When Ca₅Fe₃O₈ (F222, #22) (gap: HSE06, wavelength: 589, thickness: 500) is calculated with an independent-particle absorption spectrum (r2SCAN+U, shifted to HSE06's gap), the calculated optical absorption edge minus bandgap is 1.19 eV, the variation of the optical absorption onset with polarisation is 0.05 eV, the α at λ = 589 nm is 0.00 per μm, the photovoltaic efficiency limit for an absorber thickness of 500 nm is 0.3 %, the index of refraction at 589 nm is 2.01 and the birefringence at a wavelength of 589 nm is 0.015.

We ran r2SCAN+rVV10 on Si6C8N3F15 (P3) (gap: own, wavelength: 589, thickness: 500) and found that its calculated optical absorption edge minus bandgap is 0.00 eV, its calculated Kane parameter E_p for the transition across the lowest direct bandgap is 2.49 eV, its index of refraction at 589 nm is 1.64 and its birefringence at a wavelength of 589 nm is 0.234.

We ran an independent-particle absorption spectrum (r2SCAN+rVV10, shifted to HSE06's gap) on Al₂Te₃ (Cc, #9) (gap: HSE06, wavelength: 589, thickness: 500) and found that its calculated optical absorption edge minus bandgap is 0.25 eV, its index of refraction at 589 nm is 3.01 and its birefringence at a wavelength of 589 nm is 0.080.

In the lab, BaO (Fm-3m) shows a refractive index of 1.98 (at 589.3 nm, 293 K). We ran an independent-particle absorption spectrum (r2SCAN, shifted to G0W0's gap) on rock-salt BaO (Fm3̄m, #225) (gap: G0W0, wavelength: 589, thickness: 500) and found that its calculated optical absorption edge minus bandgap is 0.24 eV, its index of refraction at 589 nm is 1.92 and its birefringence at a wavelength of 589 nm is 0.000.

In the lab, FeO (wüstite, Fm-3m) shows a refractive index of 2.32 (at 589 nm). We ran an independent-particle absorption spectrum (r2SCAN+U, shifted to HSE06's gap) on FeO (C2/c) (gap: HSE06, wavelength: 589, thickness: 500) and found that its calculated optical absorption edge minus bandgap is 1.16 eV, its variation of the optical absorption onset with polarisation is 0.28 eV, its α at λ = 589 nm is 0.00 per μm, its photovoltaic efficiency limit for an absorber thickness of 500 nm is 1.9 %, its index of refraction at 589 nm is 2.26 and its birefringence at a wavelength of 589 nm is 0.071.

When NaAg(NO2)2 (Fdd2) (gap: HSE06, wavelength: 589, thickness: 500) is calculated with an independent-particle absorption spectrum (r2SCAN, shifted to HSE06's gap), the calculated optical absorption edge minus bandgap is 0.15 eV, the variation of the optical absorption onset with polarisation is 0.04 eV, the α at λ = 589 nm is 0.00 per μm, the photovoltaic efficiency limit for an absorber thickness of 500 nm is 0.1 %, the index of refraction at 589 nm is 1.76 and the birefringence at a wavelength of 589 nm is 0.445.

When HfTi₂N₃Br₃ (Pmmn, #59) (gap: HSE06, wavelength: 589, thickness: 500) is calculated with an independent-particle absorption spectrum (r2SCAN+D3, shifted to HSE06's gap), the calculated optical absorption edge minus bandgap is 0.04 eV, the variation of the optical absorption onset with polarisation is 1.79 eV, the α at λ = 589 nm is 4.95 per μm and the photovoltaic efficiency limit for an absorber thickness of 500 nm is 28.8 %.

When NaMgFeF₆ (P3̄1c, #163) (gap: HSE06, wavelength: 589, thickness: 500) is calculated with an independent-particle absorption spectrum (r2SCAN+U, shifted to HSE06's gap), the calculated optical absorption edge minus bandgap is 0.02 eV, the variation of the optical absorption onset with polarisation is 0.02 eV, the α at λ = 589 nm is 0.00 per μm, the photovoltaic efficiency limit for an absorber thickness of 500 nm is 0.0 % and the Abbe no. is 50.5.

We ran an independent-particle absorption spectrum (r2SCAN, shifted to HSE06's gap) on KMgSb (P4/nmm, #129) (gap: HSE06, wavelength: 589, thickness: 500) and found that its calculated optical absorption edge minus bandgap is 0.23 eV, its variation of the optical absorption onset with polarisation is 0.41 eV, its α at λ = 589 nm is 1.03 per μm, its photovoltaic efficiency limit for an absorber thickness of 500 nm is 17.6 %, its index of refraction at 589 nm is 3.18 and its birefringence at a wavelength of 589 nm is 0.231.

We ran an independent-particle absorption spectrum (r2SCAN+rVV10, shifted to HSE06's gap) on La3Cu3Sb4 (I-43d) (gap: HSE06, wavelength: 589, thickness: 500) and found that its calculated optical absorption edge minus bandgap is 0.18 eV, its variation of the optical absorption onset with polarisation is 0.00 eV, its α at λ = 589 nm is 61.81 per μm, its photovoltaic efficiency limit for an absorber thickness of 500 nm is 14.3 %, its index of refraction at 589 nm is 4.61 and its birefringence at a wavelength of 589 nm is 0.000.

When Cs₂KAuF₆ (P4/mmm, #123) (gap: HSE06, wavelength: 589, thickness: 500) is calculated with an independent-particle absorption spectrum (r2SCAN+rVV10, shifted to HSE06's gap), the calculated optical absorption edge minus bandgap is 4.34 eV, the α at λ = 589 nm is 0.00 per μm, the photovoltaic efficiency limit for an absorber thickness of 500 nm is 2.8 %, the index of refraction at 589 nm is 1.58 and the birefringence at a wavelength of 589 nm is 0.101.

When Pb₂Hg₄CdF₁₀ (I4/mmm, #139) (gap: HSE06, wavelength: 589, thickness: 500) is calculated with an independent-particle absorption spectrum (r2SCAN, shifted to HSE06's gap), the calculated optical absorption edge minus bandgap is 0.95 eV, the index of refraction at 589 nm is 2.02 and the birefringence at a wavelength of 589 nm is 0.292.

We ran an independent-particle absorption spectrum (r2SCAN+rVV10, shifted to HSE06's gap) on Cs₂SnI₆ (Fm3̄m, #225) (gap: HSE06, wavelength: 589, thickness: 500) and found that its calculated optical absorption edge minus bandgap is 0.49 eV, its variation of the optical absorption onset with polarisation is 0.00 eV, its α at λ = 589 nm is 7.42 per μm and its photovoltaic efficiency limit for an absorber thickness of 500 nm is 16.4 %.

When LuAcS₃ (Cmcm, #63) (gap: HSE06, wavelength: 589, thickness: 500) is calculated with an independent-particle absorption spectrum (r2SCAN+rVV10, shifted to HSE06's gap), the calculated optical absorption edge minus bandgap is 1.09 eV, the variation of the optical absorption onset with polarisation is 0.07 eV, the α at λ = 589 nm is 0.00 per μm, the photovoltaic efficiency limit for an absorber thickness of 500 nm is 4.6 %, the index of refraction at 589 nm is 2.61 and the birefringence at a wavelength of 589 nm is 0.062.

We ran an independent-particle absorption spectrum (r2SCAN+rVV10, shifted to HSE06's gap) on KScSe₂ (R3̄m, #166) (gap: HSE06, wavelength: 589, thickness: 500) and found that its calculated optical absorption edge minus bandgap is 0.82 eV, its variation of the optical absorption onset with polarisation is 0.33 eV, its α at λ = 589 nm is 0.00 per μm, its photovoltaic efficiency limit for an absorber thickness of 500 nm is 2.4 %, its index of refraction at 589 nm is 2.57 and its birefringence at a wavelength of 589 nm is 0.264.

We ran an independent-particle absorption spectrum (r2SCAN, shifted to HSE06's gap) on Bi₂Si₂O₇ (P1̄, #2) (gap: HSE06, wavelength: 589, thickness: 500) and found that its calculated optical absorption edge minus bandgap is 0.25 eV, its index of refraction at 589 nm is 2.00 and its birefringence at a wavelength of 589 nm is 0.051.

We ran an independent-particle absorption spectrum (r2SCAN+rVV10, shifted to HSE06's gap) on Cs₂Pb₂O₃ (R3̄m, #166) (gap: HSE06, wavelength: 589, thickness: 500) and found that its calculated optical absorption edge minus bandgap is 0.03 eV, its variation of the optical absorption onset with polarisation is 0.44 eV, its α at λ = 589 nm is 2.19 per μm, its photovoltaic efficiency limit for an absorber thickness of 500 nm is 21.8 %, its index of refraction at 589 nm is 2.35 and its birefringence at a wavelength of 589 nm is 0.187.

When Sr₂WO₄F₂ (P1̄, #2) (gap: HSE06, wavelength: 589, thickness: 500) is calculated with an independent-particle absorption spectrum (r2SCAN, shifted to HSE06's gap), the calculated optical absorption edge minus bandgap is 0.05 eV, the variation of the optical absorption onset with polarisation is 0.08 eV, the α at λ = 589 nm is 0.00 per μm, the photovoltaic efficiency limit for an absorber thickness of 500 nm is 0.0 %, the index of refraction at 589 nm is 1.77 and the birefringence at a wavelength of 589 nm is 0.027.

When Ba₂ZnAs₂ (Ibam, #72) (gap: G0W0, wavelength: 589, thickness: 500) is calculated with an independent-particle absorption spectrum (r2SCAN, shifted to G0W0's gap), the calculated optical absorption edge minus bandgap is 0.20 eV, the index of refraction at 589 nm is 3.54 and the birefringence at a wavelength of 589 nm is 0.399.

We ran an independent-particle absorption spectrum (r2SCAN+rVV10, shifted to HSE06's gap) on Mg₂IrH₅ (Cmcm, #63) (gap: HSE06, wavelength: 589, thickness: 500) and found that its calculated optical absorption edge minus bandgap is 1.71 eV, its variation of the optical absorption onset with polarisation is 1.51 eV, its α at λ = 589 nm is 0.64 per μm, its photovoltaic efficiency limit for an absorber thickness of 500 nm is 13.0 %, its index of refraction at 589 nm is 2.57 and its birefringence at a wavelength of 589 nm is 0.344.

When Rb₄CO₂(C₂O₄)₂ (P2/m, #10) (gap: HSE06, wavelength: 589, thickness: 500) is calculated with an independent-particle absorption spectrum (r2SCAN, shifted to HSE06's gap), the calculated optical absorption edge minus bandgap is 1.48 eV, the variation of the optical absorption onset with polarisation is 0.56 eV, the α at λ = 589 nm is 0.00 per μm, the photovoltaic efficiency limit for an absorber thickness of 500 nm is 0.0 %, the index of refraction at 589 nm is 1.56 and the birefringence at a wavelength of 589 nm is 0.264.

We ran an independent-particle absorption spectrum (r2SCAN+D4, shifted to HSE06's gap) on ordered NbI₂.₅Br₁.₅ (P1, #1) (gap: HSE06, wavelength: 589, thickness: 500) and found that its calculated optical absorption edge minus bandgap is 0.16 eV, its variation of the optical absorption onset with polarisation is 0.20 eV, its α at λ = 589 nm is 11.25 per μm and its photovoltaic efficiency limit for an absorber thickness of 500 nm is 28.0 %.

When ordered Cs₀.₅Rb₀.₅H (R3̄m, #166) (gap: HSE06, wavelength: 589, thickness: 500) is calculated with an independent-particle absorption spectrum (r2SCAN+rVV10, shifted to HSE06's gap), the calculated optical absorption edge minus bandgap is 0.05 eV, the index of refraction at 589 nm is 1.72 and the birefringence at a wavelength of 589 nm is 0.002.

We ran an independent-particle absorption spectrum (r2SCAN+rVV10, shifted to G0W0's gap) on NaMg₂PBr₂ (P3̄m1, #164) (gap: G0W0, wavelength: 589, thickness: 500) and found that its calculated optical absorption edge minus bandgap is 0.11 eV, its index of refraction at 589 nm is 2.04 and its birefringence at a wavelength of 589 nm is 0.112.

When NaTi₂O₄ (P1, #1) (gap: HSE06, wavelength: 589, thickness: 500) is calculated with an independent-particle absorption spectrum (r2SCAN+U, shifted to HSE06's gap), the calculated optical absorption edge minus bandgap is 0.12 eV, the index of refraction at 589 nm is 1.94 and the birefringence at a wavelength of 589 nm is 0.252.

We ran an independent-particle absorption spectrum (r2SCAN, shifted to HSE06's gap) on RhOF (P4₂/m, #84) (gap: HSE06, wavelength: 589, thickness: 500) and found that its calculated optical absorption edge minus bandgap is 0.31 eV, its variation of the optical absorption onset with polarisation is 0.08 eV, its α at λ = 589 nm is 0.42 per μm, its photovoltaic efficiency limit for an absorber thickness of 500 nm is 16.7 %, its index of refraction at 589 nm is 3.29 and its birefringence at a wavelength of 589 nm is 0.308.

We ran an independent-particle absorption spectrum (r2SCAN, shifted to HSE06's gap) on LuUO₄ (P4/mbm, #127) (gap: HSE06, wavelength: 589, thickness: 500) and found that its calculated optical absorption edge minus bandgap is 0.16 eV, its variation of the optical absorption onset with polarisation is 0.56 eV, its α at λ = 589 nm is 0.00 per μm, its photovoltaic efficiency limit for an absorber thickness of 500 nm is 2.5 %, its index of refraction at 589 nm is 2.30 and its birefringence at a wavelength of 589 nm is 0.166.

When LaScSe₃ (Pnma, #62) (gap: HSE06, wavelength: 589, thickness: 500) is calculated with an independent-particle absorption spectrum (r2SCAN+rVV10, shifted to HSE06's gap), the calculated optical absorption edge minus bandgap is 0.17 eV, the variation of the optical absorption onset with polarisation is 0.13 eV, the α at λ = 589 nm is 0.00 per μm and the photovoltaic efficiency limit for an absorber thickness of 500 nm is 14.1 %.

We ran an independent-particle absorption spectrum (r2SCAN+D4, shifted to HSE06's gap) on rhombohedral BiAlO3 (R3c) (gap: HSE06, wavelength: 589, thickness: 500) and found that its calculated optical absorption edge minus bandgap is 0.01 eV, its variation of the optical absorption onset with polarisation is 0.00 eV, its α at λ = 589 nm is 0.00 per μm, its photovoltaic efficiency limit for an absorber thickness of 500 nm is 0.0 %, its index of refraction at 589 nm is 2.37 and its birefringence at a wavelength of 589 nm is 0.059.

When Tl2Ba2Se3 (R-3m) (gap: HSE06, wavelength: 589, thickness: 500) is calculated with an independent-particle absorption spectrum (r2SCAN+rVV10, shifted to HSE06's gap), the calculated optical absorption edge minus bandgap is 0.34 eV, the variation of the optical absorption onset with polarisation is 0.23 eV, the α at λ = 589 nm is 0.00 per μm and the photovoltaic efficiency limit for an absorber thickness of 500 nm is 10.7 %.

When LiGaSe₂ (Pna2₁, #33) (gap: HSE06, wavelength: 589, thickness: 500) is calculated with an independent-particle absorption spectrum (r2SCAN+rVV10, shifted to HSE06's gap), the calculated optical absorption edge minus bandgap is 0.08 eV, the variation of the optical absorption onset with polarisation is 0.20 eV, the α at λ = 589 nm is 0.00 per μm, the photovoltaic efficiency limit for an absorber thickness of 500 nm is 2.1 %, the index of refraction at 589 nm is 2.45 and the birefringence at a wavelength of 589 nm is 0.028.

We ran an independent-particle absorption spectrum (r2SCAN, shifted to HSE06's gap) on LiAlSeBr2 (Cc) (gap: HSE06, wavelength: 589, thickness: 500) and found that its calculated optical absorption edge minus bandgap is 0.18 eV, its variation of the optical absorption onset with polarisation is 0.39 eV, its α at λ = 589 nm is 0.00 per μm, its photovoltaic efficiency limit for an absorber thickness of 500 nm is 0.0 %, its index of refraction at 589 nm is 1.94 and its birefringence at a wavelength of 589 nm is 0.081.